Computed values

compound & space group & system & theory & remark & result \\
\hline
4H-SiC & P63mc & Au on Si's site, on the hexagonal site of Si, net spin 3 μB at charge 0 and 2 μB at charge -1 & HISS & from an extrapolated curve; such barriers missed their lab check, and real ones can be far lower & classical electron capture barrier at charge 0 from the configuration coordinate diagram 2.04 eV \\
monoclinic HfO2 & P21/c & Co interstitial (Co_i), spin magnetic moments of 2 and 1 μB in charge states +3 and +2, respectively & DD-r2SCAN & a real capture probably passes through an excited state; the host also self-traps holes; such barriers missed their lab check, and real ones can be far lower & hole capture barrier E_b (classical, CCD, initial charge state q = +2) 0.11 eV; Marcus hole-capture barrier, q = +2 0.10 eV \\
wurtzite GaN & P63mc & Ga on N's site, net spin 1 μB at charge +3 and 2 μB at charge +2, in a metastable form at charge +2 & r2SCAN & one charge is never the lowest (negative U); a lower electronic state was found; one vibration describes it poorly; the carrier changes its orbital on the way; from an extrapolated curve; such barriers missed their lab check, and real ones can be far lower & classical electron capture barrier at charge +3 from the configuration coordinate diagram 0.18 eV \\
monoclinic Ga2O3 & - & C atom occupying an O lattice site (C_O), at the O site with 4 Ga neighbors (average distance 2.01 Å), spin moment 1 μB in the -1 charge state and 0 μB in the -2 charge state, with the -1 charge state in a metastable structure & r2SCAN & such barriers missed their lab check, and real ones can be far lower & classical electron capture barrier at charge -1 from the configuration coordinate diagram 0.06 eV; Marcus barrier for conduction-band electron capture by the -1 charge state 0.05 eV \\
beta-Si3N4 & - & Ir interstitial (Ir_i), spin state with total moment 1 μB for defect charge -2 and 0 μB for defect charge -3, metastable form of the defect at charge -2 & DD-r2SCAN & one charge is never the lowest (negative U); such barriers missed their lab check, and real ones can be far lower & classical electron capture barrier at charge -2 from the configuration coordinate diagram 0.31 eV; Marcus barrier for conduction-band electron capture by the -2 charge state 0.29 eV; Marcus hole-capture barrier, q = -3 2.11 eV \\
Si & - & Ge interstitial (Ge_i), spin magnetic moments of 0 and 1 μB in charge states +2 and +1, respectively & HSE06 & one charge is never the lowest (negative U); from an extrapolated curve; such barriers missed their lab check, and real ones can be far lower & classical electron capture barrier at charge +2 from the configuration coordinate diagram 0.07 eV; Marcus barrier for conduction-band electron capture by the +2 charge state 0.02 eV; Marcus hole-capture barrier, q = +1 0.52 eV \\
quartz (SiO2) & P3221 & Te atom occupying an O lattice site (Te_O), spin magnetic moments of 1 and 2 μB in charge states +3 and +2, respectively & HISS & it has rearranged away from the named sites; an unsure charge correction; the carrier changes its orbital on the way; such barriers missed their lab check, and real ones can be far lower & hole capture barrier E_b (classical, CCD, initial charge state q = +2) 0.15 eV; Marcus hole-capture barrier, q = +2 0.13 eV \\
monoclinic InGaZnO4 & P2/m & vacancy–H defect pair (V_Ga–H_i), ordered-cation model, N↑ − N↓ equivalent to 1 μB at q = +1 and 0 μB at q = 0 & DD-r2SCAN & one charge is never the lowest (negative U); the carrier changes its orbital on the way; such barriers missed their lab check, and real ones can be far lower & classical electron capture barrier at charge +1 from the configuration coordinate diagram 0.04 eV; Marcus barrier for conduction-band electron capture by the +1 charge state 0.06 eV; Marcus hole-capture barrier, q = 0 0.04 eV \\
monoclinic ZrO2 & - & Mo atom occupying a Zr lattice site (Mo_Zr), spin magnetic moments of 1 and 2 μB in charge states +1 and 0, respectively & r2SCAN & from an extrapolated curve; such barriers missed their lab check, and real ones can be far lower & classical electron capture barrier at charge +1 from the configuration coordinate diagram 0.35 eV \\
diamond (C) & - & Ni substitutional (Ni_C), spin magnetic moments of 3 and 2 μB in charge states -1 and -2, respectively & HSE06 & from an extrapolated curve; such barriers missed their lab check, and real ones can be far lower & classical electron capture barrier at charge -1 from the configuration coordinate diagram 0.28 eV \\